DFT results

| Crystal | System | Theory | Remark | Result |
|---|---|---|---|---|
| regular Si-O bond near the interface of Si4O5N2 on Si(001) | 0.7 Å into the Si from interface 1, total charge 0, reaction: Si-O + HF → Si-F + H-O | RPBE + transition-state theory with a kT/h prefactor | one path at one site in one model; not checked against measurements | log10 of the zero-point-corrected forward rate per second (at 125 °C) 9.1; log10 of the zero-point-corrected forward rate per second (at 400 °C) 10.9; log10 of the zero-point-corrected reverse rate per second (at 125 °C) -1.9; log10 of the zero-point-corrected reverse rate per second (at 400 °C) 4.4 |
| Si dangling bond bonded to two C atoms and one N atom near the interface between nitrided SiO2 and 4H-SiC(11-20) | 0.6 Å into the 4H-SiC from interface 1, total charge +1, reaction: Si-H + H in a bond of the channel → bare Si + H2 | HISS + transition-state theory with a kT/h prefactor | one path at one site in one model; the bonds that change differ from those named; the same calculation in HSE06 missed its lab check | log10 of the zero-point-corrected forward rate per second (at 125 °C) 2.5; log10 of the zero-point-corrected forward rate per second (at 400 °C) 7.0; log10 of the zero-point-corrected reverse rate per second (at 125 °C) -0.8; log10 of the zero-point-corrected reverse rate per second (at 400 °C) 5.0 |
| SiO2 on Si0.75Ge0.25(110) strained to Si | Si dangling bond (backed by three Si, a centre of the Pb family) near the interface, 0.9 Å into the Si0.75Ge0.25 from interface 1, total charge +1, reaction: Si-H + H on an anion → bare Si + H2 | HISS + transition-state theory with a kT/h prefactor | one path at one site in one model; the same calculation in HSE06 missed its lab check | log10 of the zero-point-corrected forward rate per second (at 125 °C) 3.1; log10 of the zero-point-corrected forward rate per second (at 400 °C) 7.3; log10 of the zero-point-corrected reverse rate per second (at 125 °C) 7.2; log10 of the zero-point-corrected reverse rate per second (at 400 °C) 9.8 |
| a regular Hf-O bond near the interface of amorphous HfO2 on amorphous In2O3 | 2.0 Å into the amorphous HfO2 from interface 1, total charge 0, reaction: Hf-O + H2 → Hf-H + H-O | HISS + transition-state theory with a kT/h prefactor | one path at one site in one model; an end point may not be fully relaxed; more than one step, with one saddle converged; not checked against measurements | log10 of the zero-point-corrected forward rate per second (at 125 °C) -1.5; log10 of the zero-point-corrected forward rate per second (at 400 °C) 4.6 |
| near-interface regular oxygen atom, a-HfO2 on a-InGaZnO4 | 0.9 Å into the amorphous InGaZnO4 from interface 2, total charge +1, reaction: O-H → H on another O, sought towards the channel's middle | HISS + transition-state theory with a kT/h prefactor | one path at one site in one model; not checked against measurements | log10 of the zero-point-corrected forward rate per second (at 125 °C) 1.2; log10 of the zero-point-corrected forward rate per second (at 400 °C) 6.2; log10 of the zero-point-corrected reverse rate per second (at 125 °C) 3.3; log10 of the zero-point-corrected reverse rate per second (at 400 °C) 7.4 |
| Si dangling bond back-bonded to two Si and one O near the interface of the HfO2/SiO2/Si(001) stack | 0.5 Å into the Si from interface 4, the lower (001) face of Si against SiO2, total charge -1, reaction: Si-H + H in a bond of the channel → bare Si + H2 | r²SCAN + transition-state theory with a kT/h prefactor | one path at one site in one model; the bonds that change differ from those named; the same calculation in HSE06 missed its lab check | log10 of the zero-point-corrected forward rate per second (at 125 °C) -3.3; log10 of the zero-point-corrected forward rate per second (at 400 °C) 3.6 |
| O vacancy near the interface between amorphous Al2O3 and bixbyite In2O3(001), Al2O3 on top | 5.1 Å into the amorphous Al2O3 from interface 2, total charge +1, reaction: H in the O vacancy → the vacancy + H on a nearby anion | HISS + transition-state theory with a kT/h prefactor | one path at one site in one model; not checked against measurements | log10 of the zero-point-corrected forward rate per second (at 125 °C) -21.7; log10 of the zero-point-corrected forward rate per second (at 400 °C) -7.3 |
| two-Si-backed N dangling-bond trap near Si3N4 on polar-face GaN | 3.3 Å into the amorphous Si3N4 from interface 2, the N face, (000-1), of GaN against Si3N4, total charge 0, reaction: N• + H2 → N-H + H | r²SCAN + transition-state theory with a kT/h prefactor | one path at one site in one model; the released atom ends up bonded, not free; more than one step, with one saddle converged; not checked against measurements | log10 of the zero-point-corrected forward rate per second (at 125 °C) 9.5; log10 of the zero-point-corrected forward rate per second (at 400 °C) 11.1 |
| near-interface regular oxygen atom, a-Al2O3 on a-InGaZn4O7 | 1.0 Å into the amorphous InGaZn4O7 from interface 1, total charge +1, reaction: among the atoms of O-H, a step that breaks Zn-O and O-H and forms In-O and O-H | r²SCAN + transition-state theory with a kT/h prefactor | one path at one site in one model; a more direct path may be much lower; not checked against measurements | log10 of the zero-point-corrected forward rate per second (at 125 °C) 6.2; log10 of the zero-point-corrected forward rate per second (at 400 °C) 9.2 |
| host Ga-O bond close to the interface of an amorphous Al2O3 film on amorphous In3GaZn2O8 | 0.4 Å into the amorphous Al2O3 from interface 1, total charge 0, reaction: Ga-O + H2 → Ga-H + H-O | r²SCAN + transition-state theory with a kT/h prefactor | one path at one site in one model; not checked against measurements | log10 of the zero-point-corrected forward rate per second (at 125 °C) -4.8; log10 of the zero-point-corrected forward rate per second (at 400 °C) 2.7 |
| a Si dangling bond (backed by three Si) near the interface of Al2O3 on Si(001) | 0.9 Å into the Si from interface 1, the upper (001) face of Si against Al2O3, total charge +1, reaction: Si-H + H on an anion → bare Si + H2 | r²SCAN + transition-state theory with a kT/h prefactor | one path at one site in one model; the same calculation in HSE06 missed its lab check | log10 of the zero-point-corrected forward rate per second (at 125 °C) -8.1; log10 of the zero-point-corrected forward rate per second (at 400 °C) 0.7 |
| near-interface Ge dangling bond backed by three Ge, SiO2 on Ge(001) | 0.7 Å into the Ge from interface 1, total charge 0, reaction: Ge• + HF → Ge-F + H | LC-ωPBE + transition-state theory with a kT/h prefactor | one path at one site in one model; the released atom ends up bonded, not free; an end point may not be fully relaxed; not checked against measurements | log10 of the zero-point-corrected forward rate per second (at 125 °C) -8.6; log10 of the zero-point-corrected forward rate per second (at 400 °C) 0.4; log10 of the zero-point-corrected reverse rate per second (at 125 °C) -4.8; log10 of the zero-point-corrected reverse rate per second (at 400 °C) 2.7 |
| an O vacancy near the interface of amorphous HfO2 on amorphous InGaZn4O7 | 6.7 Å into the amorphous InGaZn4O7 from interface 1, total charge 0, reaction: the O vacancy + H2 → 2 H on its cations | HSE06 + transition-state theory with a kT/h prefactor | one path at one site in one model; not checked against measurements | log10 of the zero-point-corrected forward rate per second (at 125 °C) -4.6; log10 of the zero-point-corrected forward rate per second (at 400 °C) 2.8; log10 of the zero-point-corrected reverse rate per second (at 125 °C) 4.9; log10 of the zero-point-corrected reverse rate per second (at 400 °C) 8.4 |
| SiO2 layer on Si0.5Ge0.5(001) strained to match silicon in-plane | Si dangling bond (backed by two Si and one Ge, a centre of the Pb family) near the interface, 0.9 Å into the Si0.5Ge0.5 from interface 1, total charge +1, reaction: Si-H + H on an anion → bare Si + H2 | HSE06 + transition-state theory with a kT/h prefactor | one path at one site in one model; the reactants have a lower arrangement; this method missed its lab check | log10 of the zero-point-corrected forward rate per second (at 125 °C) 6.6; log10 of the zero-point-corrected forward rate per second (at 400 °C) 9.4 |
| an O vacancy near the interface of amorphous SiO2 on amorphous InGaZnO4 | 3.3 Å into the amorphous InGaZnO4 from interface 1, total charge +1, reaction: H in the O vacancy → the vacancy + H on a nearby anion | r²SCAN + transition-state theory with a kT/h prefactor | one path at one site in one model; the reactants have a lower arrangement; not checked against measurements | log10 of the zero-point-corrected forward rate per second (at 125 °C) -1.0; log10 of the zero-point-corrected forward rate per second (at 400 °C) 4.9 |
| near-interface Si dangling bond backed by three Si, HfO2 on Si(001) | 0.6 Å into the Si from interface 1, the upper (001) face of Si against HfO2, total charge 0, reaction: among the atoms of Si• + HF, a step that breaks Si-Si, Hf-F and O-H and forms Si-F, Si-H and O-Hf | r²SCAN + transition-state theory with a kT/h prefactor | one path at one site in one model; a more direct path may be much lower; an end point may not be fully relaxed; more than one step, with one saddle converged; not checked against measurements | log10 of the zero-point-corrected forward rate per second (at 125 °C) -4.2; log10 of the zero-point-corrected forward rate per second (at 400 °C) 3.0 |
| near-interfacial V_O in an amorphous HfO2/SiO2 bilayer, both layers amorphous | 0.3 Å into the amorphous HfO2 from interface 1, total charge +2, reaction: H in the O vacancy + H on a nearby anion → the vacancy + H2 | r²SCAN + transition-state theory with a kT/h prefactor | one path at one site in one model; may include a change elsewhere in the stack; not checked against measurements | log10 of the zero-point-corrected forward rate per second (at 125 °C) -11.0; log10 of the zero-point-corrected forward rate per second (at 400 °C) -1.0; log10 of the zero-point-corrected reverse rate per second (at 125 °C) -8.2; log10 of the zero-point-corrected reverse rate per second (at 400 °C) 0.6 |
| SiO2 on (001) silicon (model 2) | Si dangling bond (backed by three Si, a model of the Pb1 centre) near the interface, 1.1 Å into the Si from interface 2, total charge 0, reaction: Si-H → H in one of that atom's back bonds | r²SCAN + transition-state theory with a kT/h prefactor | one path at one site in one model; the bonds that change differ from those named; an end point may not be fully relaxed; more than one step, with one saddle converged; the same calculation in HSE06 missed its lab check | log10 of the zero-point-corrected forward rate per second (at 125 °C) -9.8; log10 of the zero-point-corrected forward rate per second (at 400 °C) -0.3 |
| unsaturated Si bond on an Si atom bonded to one Ge, one O and one Si near the interface of HfO2/SiO2 on Si0.75Ge0.25(001) with the in-plane lattice constant of Si | 0.6 Å into the Si0.75Ge0.25 from interface 1, the upper (001) face of Si0.75Ge0.25 against SiO2, total charge 0, reaction: Si• + HF → Si-F + H | HISS + transition-state theory with a kT/h prefactor | one path at one site in one model; the released atom ends up bonded, not free; an end point may not be fully relaxed; the reactants have a lower arrangement; not checked against measurements | log10 of the zero-point-corrected forward rate per second (at 125 °C) -0.5; log10 of the zero-point-corrected forward rate per second (at 400 °C) 5.2 |
| near-interface regular oxygen atom, a-Al2O3 on a-InGaZnO4 | 3.8 Å into the amorphous InGaZnO4 from interface 1, total charge +1, reaction: O-H → H on another O, sought towards the channel's middle | HISS + transition-state theory with a kT/h prefactor | one path at one site in one model; the reactants have a lower arrangement; not checked against measurements | log10 of the zero-point-corrected forward rate per second (at 125 °C) 6.9; log10 of the zero-point-corrected forward rate per second (at 400 °C) 9.6 |
| regular As-As bond near the Al2O3/As-terminated In0.5Ga0.5As(001) interface | 1.2 Å into the In0.5Ga0.5As from interface 1, the upper As-terminated (001) face of In0.5Ga0.5As against Al2O3, total charge 0, reaction: among the atoms of As-As + H2O, a step that breaks As-Al and O-H and forms As-H | HSE06 + transition-state theory with a kT/h prefactor | one path at one site in one model; a more direct path may be much lower; not checked against measurements | log10 of the zero-point-corrected forward rate per second (at 125 °C) 8.7; log10 of the zero-point-corrected forward rate per second (at 400 °C) 10.7; log10 of the zero-point-corrected reverse rate per second (at 125 °C) 1.7; log10 of the zero-point-corrected reverse rate per second (at 400 °C) 6.5 |
| an O vacancy near the interface of amorphous HfO2 on amorphous Al2O3 | 0.9 Å into the amorphous HfO2 from interface 1, total charge +1, reaction: H in the O vacancy → the vacancy + H on a nearby anion | HISS + transition-state theory with a kT/h prefactor | one path at one site in one model; an end point may not be fully relaxed; not checked against measurements | log10 of the zero-point-corrected forward rate per second (at 125 °C) -21.3; log10 of the zero-point-corrected forward rate per second (at 400 °C) -7.1; log10 of the zero-point-corrected reverse rate per second (at 125 °C) 7.8; log10 of the zero-point-corrected reverse rate per second (at 400 °C) 10.1 |
| vacant oxygen site near the boundary between amorphous Al2O3 and the (-201) face of β-phase Ga2O3 | 3.3 Å into the β-Ga2O3 from interface 1, total charge +1, reaction: H in the O vacancy → the vacancy + H on a nearby anion | HISS + transition-state theory with a kT/h prefactor | one path at one site in one model; not checked against measurements | log10 of the zero-point-corrected forward rate per second (at 125 °C) -20.7; log10 of the zero-point-corrected forward rate per second (at 400 °C) -6.7 |
| near-interface Ga dangling bond backed by three N, SiO2 on the polar faces of GaN | 0.7 Å into the GaN from interface 1, the Ga face, (0001), of GaN against SiO2, total charge 0, reaction: among the atoms of Ga• + HF, a step that breaks N-Ga, Ga-F and O-H and forms Ga-H, Ga-F and Ga-O | HSE06 + transition-state theory with a kT/h prefactor | one path at one site in one model; a more direct path may be much lower; more than one step, with one saddle converged; not checked against measurements | log10 of the zero-point-corrected forward rate per second (at 125 °C) -9.0; log10 of the zero-point-corrected forward rate per second (at 400 °C) 0.2; log10 of the zero-point-corrected reverse rate per second (at 125 °C) 7.1; log10 of the zero-point-corrected reverse rate per second (at 400 °C) 9.7 |
| a regular O atom near the interface of amorphous HfO2 on amorphous In3GaZn2O8 | 1.7 Å into the amorphous In3GaZn2O8 from interface 1, total charge +1, reaction: O-H → H on another O, sought towards the channel's middle | r²SCAN + transition-state theory with a kT/h prefactor | one path at one site in one model; not checked against measurements | log10 of the zero-point-corrected forward rate per second (at 125 °C) 4.4; log10 of the zero-point-corrected forward rate per second (at 400 °C) 8.1 |
| a Ge dangling bond (backed by three O) near the interface of GeO2 on Ge(001) | 3.7 Å into the amorphous GeO2 from interface 2, total charge 0, reaction: Ge-H + HF → Ge-F + H2 | HISS + transition-state theory with a kT/h prefactor | one path at one site in one model; not checked against measurements | log10 of the zero-point-corrected forward rate per second (at 125 °C) -10.8; log10 of the zero-point-corrected forward rate per second (at 400 °C) -0.9; log10 of the zero-point-corrected reverse rate per second (at 125 °C) -12.5; log10 of the zero-point-corrected reverse rate per second (at 400 °C) -1.9 |
| near-interfacial V_O in an amorphous HfO2/InGa3Zn2O8 bilayer, both layers amorphous | 6.3 Å into the amorphous InGa3Zn2O8 from interface 1, total charge +1, reaction: H in the O vacancy → the vacancy + H on a nearby anion | HSE06 + transition-state theory with a kT/h prefactor | one path at one site in one model; not checked against measurements | log10 of the zero-point-corrected forward rate per second (at 125 °C) -0.5; log10 of the zero-point-corrected forward rate per second (at 400 °C) 5.2 |
| near-interface Si dangling bond backed by three Si, Si2N2O on Si(001) | 1.0 Å into the Si from interface 2, total charge +1, reaction: Si-H + H on an anion → bare Si + H2 | r²SCAN + transition-state theory with a kT/h prefactor | one path at one site in one model; the H2 is bound to the site; the same calculation in HSE06 missed its lab check | log10 of the zero-point-corrected forward rate per second (at 125 °C) 6.1; log10 of the zero-point-corrected forward rate per second (at 400 °C) 9.1 |